[r2SCAN] Pd7SnSi2 [I4/mmm]: average Bader volume of Pd = 17.0 Å3, average Bader volume of Sn = 16.0 Å3, average Bader volume of Si = 10.2 Å3